{"compound": "Hf3TiSe8", "space_group": "P2/m", "system": "2D form, 2 monolayers", "method": "rVV10", "cleavage energy Ecl [J/m²]": 0.4}
{"compound": "Mg10LaPd2", "space_group": "P-1", "system": "neutral H interstitial, 26-atom cell", "method": "r2SCAN", "density of states within about 0.4 eV of the Fermi energy [states/eV per atom]": 0.455}
{"compound": "Y6GeTe3Se2", "space_group": "C2/m", "method": "HSE06", "calculated energy gap [eV]": 0.0}
{"compound": "Sr6S5Se", "space_group": "C2/m", "method": "v2-sregTM", "remark": "doubtful", "average electron effective mass [m_e]": 0.41}
{"compound": "CdI2", "space_group": "R-3m", "system": "2D form, 4 monolayers", "method": "r2SCAN+D3(BJ)-ATM", "electron affinity [eV]": 3.8}
{"compound": "Y3PSbAs", "space_group": "C2/m", "method": "HSE06", "density of states within about 0.4 eV of the Fermi energy [states/eV per atom]": 0.094, "enthalpy of mixing ΔH_mix from the P-3m1 end members Y3PSb2 and Y3PAs2 [meV per atom]": 23.28}
{"compound": "SrCa2PSb", "space_group": "P4mm", "method": "PBEsol", "bulk modulus K [GPa]": 30}
{"compound": "Ta2NbWS8", "space_group": "Pmm2", "system": "neutral W on the Ta site (WTa) (site 2 of 2), 24-atom host supercell", "method": "optB88-vdW", "density of states within about 0.4 eV of the Fermi energy [states/eV per atom]": 0.526}